Computed values

formula  symmetry  case  theory  remark  result
ordered W0.5Mo0.5SSe  No. 8  -  PBE+D3(BJ)  doubtful  electron effective mass m* 0.59 m_0
Bi2Te3-type In2Te3  -  bismuth incorporated on the tellurium sublattice (BiTe) (6-fold site), 8.33% Bi doping  PBE+D3(BJ)  -  density of states within about 0.4 eV of the Fermi energy 0.402 states/eV per atom
GeSi2O6  C222  -  DFT (PBEsol)  -  cell volume per atom 14.6 A^3/atom
ZnInAlO4  No. 74  -  DFT (PBEsol)  -  cell volume per atom 11.1 A^3/atom
MnBi2S4  R-3m  -  DFT-LDA  doubtful: it includes the strain energy of another functional's geometry  E_f -0.41 eV per atom
AuAgAl  R3m  (11-20) surface, 4.4 Å film  DFT (PBEsol)  -  surface formation energy 1.21 J/m²
ordered PbSe0.25S0.75  -  atomically thin sheet  DFT (PBEsol)  doubtful: the cell and its end members may not have kept one structure  mixing energy relative to isostructural PbSe and PbS sheets 8.028 meV atom⁻¹
ThAl2  No. 227  -  DFT (PBEsol)  -  density of states within about 0.4 eV of the Fermi energy 0.833 states/eV per atom